Task: estimate the DFT-r2SCAN result for a neutral F vacancy in Sr5(PO4)3F [P63/m] (F-rich).
Answer: defect formation energy 6.75 eV